[r²SCAN] Ce2 Si6 Th1 (space group P6/mmm): computed band gap E_g = 0.00 eV
[r²SCAN] Ca2 O2 P3 Sc4 (space group I4/mmm): computed band gap E_g = 0.00 eV
[HSE] SrPb2P2 (space group R-3m): computed band gap E_g = 0.41 eV
[r²SCAN] Au5 Cu6 Zn1 (space group Immm): computed band gap E_g = 0.00 eV
[r²SCAN] Ni2 Pt1 Ti1 (space group Cmcm): computed band gap E_g = 0.00 eV
[HSE] O8 Rb3 Ru2 Tl1 (space group P-3m1): computed band gap E_g = 2.43 eV
[HSE] Al1 Cs2 H6 Li1 (space group P-3m1): computed band gap E_g = 3.74 eV
[r²SCAN] C2 Ge1 Sn1 V4 (space group P-6m2): computed band gap E_g = 0.00 eV